Computed values

| formula | system | functional | remark | molecular adsorption energy (negative if bound) [eV] |
|---|---|---|---|---|
| pristine TiN(100) | bis(acetylacetonato)dioxomolybdenum adsorbed on a full inhibitor layer of butanethiol (bound by BuSH → C4H9S* + ½ H2; 5.6 per nm²), surface cell area 1.78 nm² | r2SCAN+rVV10 | not checked against measurements; its electronic state is in doubt; the reference layer relaxed to a lower form | -0.62 |